DFT results

r2SCAN+rVV10 gives the Co(10-10) [P6₃/mmc]/KMgF₃(100) [Pm-3m] interface (remark: this method failed a lab check: work of separation) a work of separation of 0.705 J/m².
r2SCAN+rVV10 predicts that the Ag(111) [Fm-3m]/LaCu₂(0001) [P6/mmm] interface has a work of separation of 2.20 J/m², a minimum distance across the interface d_min of 2.50 Å and a contact potential difference of 0.177 eV.
r2SCAN+rVV10 predicts that the AcH₂(110) [Fm-3m]/CsS(101) [Immm] interface (remark: this method failed a lab check: work of separation) has a work of separation of 1.92 J/m².
r2SCAN+rVV10 predicts that the Ti₂AlC(0001) [P6₃/mmc]/AlN(11-20) [P6₃mc] interface, lattice match 3 (remark: this method failed a lab check: work of separation) has a work of separation of 3.00 J/m².
r2SCAN+rVV10 predicts that the ZnSe(110) [F-43m]/ZnGa₂O₄(110) [Fd-3m] interface has a work of separation of 0.956 J/m², a minimum distance across the interface d_min of 1.97 Å and a dipole potential step across the interface of -0.0168 eV.
r2SCAN+rVV10 predicts that the Ba₂OTe(001) [P4/nmm]/AlGaN₂(010) [Pmc2₁] [wurtzite (10-10)] interface has a work of separation of 1.15 J/m², a minimum distance across the interface d_min of 2.68 Å and a dipole potential step across the interface of -1.83 eV.
r2SCAN+rVV10 predicts that P3121 GaAsO4(01-12) on P3121 GaPO4(10-12) has a work of separation of 1.96 J/m², a minimum distance across the interface d_min of 1.80 Å and a dipole potential step across the interface of -1.85 eV.
r2SCAN+rVV10 gives the ScS(100) [Fm-3m]/GaSb(100) [F-43m] interface, lattice match 2 (remark: this method failed a lab check: work of separation) a work of separation of 0.889 J/m².
r2SCAN+rVV10 predicts that the Ti(0001) [P6₃/mmc]/Sb₂Te₃(0001) [R-3m] interface (remark: this method failed a lab check: work of separation) has a work of separation of 2.27 J/m².
r2SCAN+rVV10 predicts that the MgO(100) [Fm-3m]/ThOTe(001) [P4/nmm] interface has a work of separation of 0.323 J/m², a minimum distance across the interface d_min of 3.31 Å and a dipole potential step across the interface of 0.102 eV.
r2SCAN+rVV10 predicts that Fm-3m SrF2(110) on R-3m RbNdS2(10-14), fit 2 has a work of separation of 0.779 J/m², a minimum distance across the interface d_min of 2.42 Å and a dipole potential step across the interface of -1.23 eV.
r2SCAN+rVV10 predicts that the ZrRu(100) [Pm-3m]/GaN(10-10) [P6₃mc] interface (remark: this method failed a lab check: work of separation) has a work of separation of 3.13 J/m².
r2SCAN+rVV10 gives the LuS(100) [Fm-3m]/BaSnO₃(100) [Pm-3m] interface (remark: this method failed a lab check: work of separation) a work of separation of 3.26 J/m².
r2SCAN+rVV10 predicts that the NaAlF₄(010) [Cmcm]/ZnO(11-20) [P6₃mc] interface has a work of separation of 0.458 J/m², a minimum distance across the interface d_min of 2.26 Å and a dipole potential step across the interface of -0.999 eV.
r2SCAN+rVV10 gives the BaZrO₃(100) [Pm-3m]/PbBrF(001) [P4/nmm] interface a work of separation of 0.500 J/m², a minimum distance across the interface d_min of 3.01 Å and a dipole potential step across the interface of 0.494 eV.
r2SCAN+rVV10 predicts that the Al₂O₃(100) [C2/m]/BaS(100) [Fm-3m] interface has a work of separation of 0.434 J/m², a minimum distance across the interface d_min of 2.51 Å and a dipole potential step across the interface of 0.364 eV.